formula; method; remark; result
largely disordered Ti3Ni on amorphous HfSiO4 with 4.5 O/nm² between them; r2SCAN; "a learned potential made the glass; this method failed its lab check"; gate electrode EWF 3.661 eV
W3Ag/a-SiO2 stack; r2SCAN; a learned potential made the glass; "gate electrode EWF 3.926 eV; work function of the separated electrode 3.939 eV; W_sep (unrelaxed) 1.019 J/m^2"
largely disordered Tl3Ta/a-HfO2 stack, interfacial oxygen 7 nm⁻²; r2SCAN; "a learned potential made the glass; this method failed its lab check"; gate electrode EWF 4.643 eV
largely disordered PbTa/a-HfO2 stack, interfacial oxygen 2 nm⁻²; r2SCAN; "a learned potential made the glass; this method failed its lab check"; gate electrode EWF 4.110 eV